First-principles data

r2SCAN+rVV10 gives the reaction O-H* + Hf(NMe2)4 → O-Hf(NMe2)3* + HNMe2 (Hf(NMe2)4 = tetrakis(dimethylamido)hafnium) at a full inhibitor layer of butyl(dimethylamino)dimethylsilane (bound by SiMe2(nBu)(NMe2) + H* → SiC6H15* + C2H7N; 2.5 per nm²), less one molecule per cell, on amorphous HfO2 with 6.7 OH per nm² (1.19 nm² cell) (remark: one patch of a glass that a learned potential made) a q$_{Bader}$ of the reacting O atom at the transition state of -1.34 e, a q$_{Bader}$ of the reacting H atom at the transition state of 0.57 e, a q$_{Bader}$ of the reacting Hf atom at the transition state of 2.47 e and a q$_{Bader}$ of the reacting N atom at the transition state of -1.24 e.